According to PBE+D3(BJ), orthorhombic ordered W0.25Mo0.75Se2 (space group Imm2) has a longest W–X distance (X = first-shell neighbor) of 2.534 Å.
According to DFT (r2SCAN), orthorhombic TiV2W3N6 (space group Imm2) (-3% strain applied along the [001] axis) has a longest W–X distance (X = first-shell neighbor) of 2.143 Å and a mean lateral strain ε_lat of 0.630 %.
At the DFT-PBEsol level, orthorhombic ordered W0.5Mo0.5Si2 (space group Cmme) (biaxial ε∥ = +1%, (010) plane) shows a longest W–X distance (X = first-shell neighbor) of 2.631 Å and a relative change in the (010) interplanar spacing of -0.355 %.
At the DFT-PBEsol level, WMo (space group Cmmm) (+0.5% uniaxial strain along [001]) shows a longest W–X distance (X = first-shell neighbor) of 2.733 Å and a mean lateral strain ε_lat of -0.153 %.
At the PBE+D3(BJ) level, TaWMo2Se8 (space group Pmm2) (-2.4% biaxial strain in the (010) plane) shows a longest W–X distance (X = first-shell neighbor) of 2.527 Å and a relative change in the (010) interplanar spacing of 1.009 %.
According to DFT-PBEsol, orthorhombic TiW4 (space group Fmmm) has a longest W–X distance (X = first-shell neighbor) of 2.737 Å.
At the rev-vdW-DF2 level, monoclinic ordered W0.25Mo0.75O3 (space group Pm) (biaxial ε∥ = -0.75%, (001) plane) shows a longest W–X distance (X = first-shell neighbor) of 2.038 Å and a relative change in the (001) interplanar spacing of 1.282 %.
At the DFT-PBEsol level, monoclinic ordered W0.5Mo0.5O3 (space group P21) (-0.75% strain applied along the [010] axis) shows a longest W–X distance (X = first-shell neighbor) of 2.148 Å and a mean lateral strain ε_lat of -0.284 %.